Calculations on HfPdCu (#107) (biaxial ε$_∥$ = -0.5%, (110) plane) with DFT-HSE06 yield a density of electronic states g(E) within roughly 0.2 eV on either side of the Fermi level of 0.284 states/eV per atom, an average band velocity magnitude at E$_F$ of 6.573 10⁵ m/s, an energy difference ΔE with respect to the unstrained lattice of 0.877 meV per atom and a mean biaxial stress (tension positive) of -1.806 GPa. Calculations on Pd$_5$NiGe$_4$ (#6) with MS0 yield a density of electronic states g(E) within roughly 0.2 eV on either side of the Fermi level of 0.189 states/eV per atom. With N12-SX, we obtain for SrAgAl3Ga3 (P4mm) (-1.5% biaxial strain in the (100) plane) a density of electronic states g(E) within roughly 0.2 eV on either side of the Fermi level of 0.192 states/eV per atom. With DFT (LDA), we obtain for Mn$_4$N (#221) (uniaxial strain ε = -0.8% along [111]) a density of electronic states g(E) within roughly 0.2 eV on either side of the Fermi level of 0.918 states/eV per atom, a degree of spin polarisation around E$_F$ of 54.43 %, a largest on-site spin moment of 2.599 μ_B, an energy difference ΔE with respect to the unstrained lattice of 0.790 meV per atom and a σ (uniaxial, tension positive) of -3.312 GPa. When unstrained Mn4N (ε, Pm-3m) is measured, the ordered moment is 3.85 μB (for Mn, 77 K, corner site Mn I (0,0,0), neutron diffraction).